Compound, Symmetry, Case, Method, Remark, Result
GaNbO4, C2/m, +3% biaxial strain in the (010) plane, PET-MAD-S 1.6 (machine-learned potential), -, lowest zone-center optical phonon frequency (negative if imaginary) 116.8 cm⁻¹
Ag2In2SeSTe2, "P1, No. 1", -, SevenNet-0 (machine-learned potential), without LO-TO splitting, ω_max(Γ) 251 cm⁻¹
CrNb2CN2, Immm, +3% biaxial strain in the (010) plane, rev-vdW-DF2, -, density of electronic states g(E) within roughly 0.4 eV on either side of the Fermi level 0.492 states/eV per atom; maximum local spin moment 2.331 μ_B
Ca2VO4, "Fd-3m, No. 227", -, AM05, -, density of electronic states g(E) within roughly 0.4 eV on either side of the Fermi level 0.437 states/eV per atom; spin polarization around the Fermi energy 94.69 %; maximum local spin moment 0.905 μ_B
Zr4PdAu, P4/mmm, -, r2SCAN, -, atomic volume 20.6 Å^3/atom
GaAl2PAs2, "I-4m2, No. 119", -, PBEsol, -, atomic volume 22.0 Å^3/atom
LaYTl2S4, "P2/m, No. 10", -, PBEsol, -, calculated minimum direct band gap 1.661 eV
CaYAuAg, "F-43m, No. 216", -, PBEsol, -, intrinsic resistivity at 300 K 16.0 uOhm cm
LaNi3ZnAl, P2/m, -, PBEsol, -, "density of electronic states g(E) within roughly 0.2 eV on either side of the Fermi level 0.764 states/eV per atom; G_H 47.82 GPa; polycrystalline Young's modulus (Hill) 126.9 GPa; ħω_p (directional average) 4.195 eV; bulk resistivity × MFP, directional mean 11.66 10⁻¹⁶ Ω m²; Poisson's ratio (Voigt–Reuss–Hill average) 0.327"
Pb3Ge3S2Se2Te2, "Cm, No. 8", -, HSE06, -, calculated bandgap 1.18 eV
BaSrZnAl, "R3m, No. 160", -, r2SCAN, -, 300 K lattice-scattering resistivity in the basal plane 71.54 uOhm cm; phonon resistivity ρ_ph parallel to c at T = 300 K 425.0 uOhm cm; electron-phonon coupling strength λ 0.542; 300 K electron mean free path 2.733 nm
ScAgGa, "Imm2, No. 44", -, PET-OMat-S (machine-learned potential), -, atomic volume 18.9 Å^3/atom
MgIr2Ga, Fm-3m, -, MS-B86bl, -, ΔE_f -0.41 eV atom⁻¹
ordered Cd0.6Hg0.4Se, "I-4m2, No. 119", uniaxial [100] strain of -1%, Stillinger-Weber (force field), without LO-TO splitting, ω_max(Γ) 256 cm⁻¹
Hf2RuCu, "Fm-3m, No. 225", -, r2SCAN, -, calculated bandgap 0.00 eV
Sn2Pb3Se2Te3, "R3m, No. 160", -, PBEsol0, -, calculated bandgap 0.92 eV